First-principles data

Sr2CaHgHf2ZrTiO12 in P1
functional: r2SCAN meta-GGA
volume: 12.9 A^3/atom

Na2MoO4 in Fd-3m
functional: r2SCAN meta-GGA
theoretical density: 3.67 g/cm3
E_compound − E_competing phases: -103 meV per atom
atomization energy per atom: 4.97 eV/atom
expt.: density 3.6 g/cm³ (cubic, H1_1 type)